Computed values

With r2SCAN+rVV10, we obtain for a Si₅C₅H₂(01-13) slab (P3m1) (remark: may be polar) a surface energy γ of 2.45 J m⁻².
Calculations on an Au3 Bi1 Pd4 Pt2(118) slab (I4/mmm) with r2SCAN+rVV10 yield a surface energy γ of 1.51 J m⁻².
Calculations on an Ag8 Be1 Ca3 O48 V16(011) slab (P1) with GGA-PBEsol yield a surface energy γ of 0.45 J m⁻².
Calculations on a Nb1 O4 Ru1(110) slab (P2₁/c) with r2SCAN meta-GGA yield a surface energy γ of 1.36 J m⁻².
With r2SCAN+rVV10, we obtain for an Ac1 Si2(112) slab (I4₁/amd) a surface energy γ of 0.90 J m⁻².
With r2SCAN meta-GGA, we obtain for a Hf1 Ir1(131) slab (Cmcm) a surface energy γ of 1.99 J m⁻².
Calculations on a Cu1 S1 Sc2(010) slab (Cmcm) with r2SCAN+rVV10 yield a surface energy γ of 0.84 J m⁻².
Calculations on a Ba1 In1 Pd1 Rh1 Sn1(001) slab (P4/nmm) with r2SCAN meta-GGA yield a surface energy γ of 0.94 J m⁻².